Simulation summary

formula & space group & case & functional & remark & ΔE_sub [eV] \\
\hline
Au7Zn & Fm-3m, cubic & indium atom occupying a zinc lattice site, 1/4 substitution & DFT (LDA) & doubtful: it includes the strain energy of another functional's geometry & -0.08 \\
Nb3Ir & Pm-3n, cubic & gold atom occupying a niobium lattice site, 1/24 substitution & DFT-HSE06 & doubtful & 1.34 \\
Sb2Se2Te & R-3m, rhombohedral & arsenic atom occupying an antimony lattice site, 1/14 substitution & r2SCAN+rVV10 & - & 0.43 \\
Y2Mn3FeSi4 & P-4m2, tetragonal & nickel atom occupying an iron lattice site, 1/4 substitution & DFT-HSE06 & doubtful & -0.65 \\
La6Sb5Se & C2/m, monoclinic & yttrium atom occupying a lanthanum lattice site (site 1 of 2), 1/18 substitution & DFT (LDA) & doubtful: it includes the strain energy of another functional's geometry & 0.24 \\
Mg6IrZn & I4/mmm & Cd substituting for Zn, 1 in 9 & DFT-PBEsol & - & 0.07 \\
HfZrO4 & I41md & Ti substituting for Hf, 1 in 4 & DFT-HSE06 & doubtful & 1.45 \\
Mg3CrN4 & Pmn2_1, orthorhombic & oxygen atom occupying a nitrogen lattice site (site 2 of 3), 1/16 substitution & r2SCAN+rVV10 & doubtful: it includes the strain energy of another functional's geometry & -3.09 \\
Mn2Co21B6 & Fm-3m, cubic & copper atom occupying a cobalt lattice site (3-fold site), 1/21 substitution & PET-OMat-S (machine-learned potential) & - & 0.62 \\
Nb3S4 & P6_3/m, hexagonal & tellurium atom occupying a sulfur lattice site (6-fold site), 1/16 substitution & r2SCAN+D3(BJ)-ATM & - & 2.72 \\
Cd3Hg2Te5 & Cm, monoclinic & antimony atom occupying a tellurium lattice site (site 2 of 5), 1/15 substitution & AM05 & doubtful: it includes the strain energy of another functional's geometry & 1.27 \\
Ba3SiO5 & I4/mcm & Te substituting for Si, 1 in 4 & r2SCAN+D4 & - & 7.44 \\
AuAg12Sn3 & Amm2 & Ga substituting for Sn (site 1 of 2), 1 in 6 & WC & doubtful: it includes the strain energy of another functional's geometry & -0.01 \\
Pd8Au3 & C2/m, monoclinic & platinum atom occupying a gold lattice site (next to 12 Pd), 1/9 substitution & MACE-MPA-0 (machine-learned potential) & - & 0.13 \\
Y5Ge3 & P6_3/mcm, hexagonal & tin atom occupying a germanium lattice site, 1/12 substitution & DFT (LDA) & doubtful: it includes the strain energy of another functional's geometry & 0.30 \\
cubic perovskite BaNbO3 & Pm-3m & La substituting for Nb, 1 in 7 & OFR2 & doubtful: it includes the strain energy of another functional's geometry & -0.45 \\